Calculated properties

GGA-PBE gives MgSnSTe (P4/mmm) (at 1.5 GPa) a unit-cell parameter a of 4.098 Å, a c-axis lattice parameter of 6.035 Å, a crystal density of 4.959 g/cm³, a ⟨d$_{NN}$⟩ of 2.898 Å, a shortest Mg–neighbor distance in the first coordination shell of 2.898 Å and a first-shell Mg bond distance (max.) of 3.017 Å. PBE+D3(BJ) predicts that ordered In$_{0.75}$Ga$_{0.25}$Se (P3m1, #156) ((0001)-plane biaxial strain: +1%) has a unit-cell parameter a of 4.006 Å, a c-axis lattice parameter of 16.48 Å, a crystal density of 5.293 g/cm³, a ⟨d$_{NN}$⟩ of 2.626 Å, a shortest Ga–neighbor distance in the first coordination shell of 2.552 Å and a first-shell Ga bond distance (max.) of 2.629 Å. r²SCAN predicts that beta-disodium disulfide has a unit-cell parameter a of 4.443 Å, a c-axis lattice parameter of 10.18 Å, a crystal density of 2.101 g/cm³, a ⟨d$_{NN}$⟩ of 2.510 Å, a shortest S–neighbor distance in the first coordination shell of 2.152 Å and a first-shell S bond distance (max.) of 2.152 Å. Measurements on it find a = 4.494, c = 10.228 Å (β, Li2O2 type, X-ray diffraction) and a density of 2.05 g/cm³ (β, Li2O2 type). GGA-PBEsol predicts that ordered Mg$_{0.25}$Zn$_{0.75}$O (Pmm2, #25) has a unit-cell parameter a of 3.236 Å, a b lattice parameter of 6.451 Å, a c-axis lattice parameter of 4.539 Å, a crystal density of 4.985 g/cm³, a ⟨d$_{NN}$⟩ of 1.970 Å and a shortest O–neighbor distance in the first coordination shell of 1.961 Å. r²SCAN predicts that YSc4N5 (C2/m) has a unit-cell parameter a of 10.75 Å, a b lattice parameter of 3.240 Å, a c-axis lattice parameter of 7.952 Å, a crystal density of 4.666 g/cm³, a ⟨d$_{NN}$⟩ of 2.229 Å and a ∠(a, c) of the conventional cell of 119.5 deg. GGA-PBEsol gives aluminum orthoniobate (P$\bar{4}$m2, #115) (P = 6 GPa) a unit-cell parameter a of 3.349 Å, a c-axis lattice parameter of 5.046 Å, a crystal density of 5.395 g/cm³, a ⟨d$_{NN}$⟩ of 1.889 Å and a mean Al-site bond distance (CN = 4) of 1.890 Å. rev-vdW-DF2 gives Al$_{3}$B$_{3}$N$_{4}$P$_{2}$ (P3m1, #156) a unit-cell parameter a of 2.949 Å, a c-axis lattice parameter of 21.25 Å, a crystal density of 2.399 g/cm³ and a ⟨d$_{NN}$⟩ of 1.812 Å. GGA-PBE gives ordered In$_{0.5}$Al$_{0.5}$N (R3m, #160) a unit-cell parameter a of 3.330 Å, a c-axis lattice parameter of 16.55 Å, a crystal density of 5.322 g/cm³ and a ⟨d$_{NN}$⟩ of 1.965 Å.